Calculated properties

Q: What does PBEsol on r2SCAN+rVV10 geometries give for a free-standing (101) slab of tetragonal (P42/nmc) HfO2 with 5 cation layers (reference cell for hkl: 3.6 × 3.6 × 5.2 Å, adsorbate loading per face: 4 HF per 45 Å²) (remark: not checked against measurements; it may have no barrier to the lower form; only metastable)?
A: The γ_surf (mean of both faces, relative to the crystal and free HF at 0 K) is -0.92 J m-2, the ΔE vs. bulk m-phase (P21/c) and free HF at 0 K is -122.8 meV per cation and the E_ads per HF on the clean slab (negative if exothermic) is -1.510 eV.

Task: estimate the PBEsol on r2SCAN+rVV10 geometries result for a free-standing (111) film of 5 cation layers cut from monoclinic (P21/c) Hf0.5Zr0.5O2 (Hf and Zr in alternate planes, at +1.5% biaxial strain, bare) (remark: not checked against measurements).
Answer: γ_surf (mean of both faces, relative to the equally strained crystal) 1.39 J m-2, ΔE vs. unstrained bulk m-phase (P21/c) 453.4 meV per cation, total energy of the uncleaved crystal at matching strain relative to that of undeformed monoclinic bulk (space group P21/c) 14.7 meV per cation and size of the vacuum-level shift from one face to the other 0.01 eV

Task: estimate the r2SCAN on r2SCAN+rVV10 geometries result for a free-standing (010) slab of antipolar orthorhombic (Pbca) ZrO2 with 6 cation layers (reference cell for hkl: 10.1 × 5.3 × 5.1 Å, adsorbate loading per face: 5 H2O per 51 Å²) (remark: the same calculation in r2SCAN+rVV10 missed its lab check).
Answer: γ_surf (mean of both faces, relative to the crystal and free H2O at 0 K) -0.28 J m-2 and E_ads per H2O on the clean slab (negative if exothermic) -1.278 eV